DFT results

formula & space group & case & theory & remark & result \\
\hline
monoclinic Cd2 P1 S6 Sb1 & Cm & sheet, 1-layer slab & PBE+D3(BJ) & - & mean distance to the nearest neighbour 2.303 Å; height between the outermost atoms 3.539 Å; lattice constant a 6.345 Å \\
tetragonal O4 P1 V1 & I-4 & - & WC & doubtful: it includes the strain energy of another functional's geometry & energy of formation -2.1 eV/atom \\
orthorhombic ordered Ge$_{0.5}$Si$_{0.5}$O$_{2}$ & Pmmm & neutral Si-on-Ge antisite (SiGe) (site 2 of 2), 36-atom cell, μ$_{i}$ = μ$_{i}$(pure element) & DFT-PBEsol & - & defect formation energy -3.2 eV \\
rhombohedral Cl6 Ni1 Ti1 & R3 & sheet, N = 2 layers & PBE+D3(BJ) & - & mean distance to the nearest neighbour 2.354 Å; height between the outermost atoms 8.505 Å; mean spacing of the layers 5.787 Å \\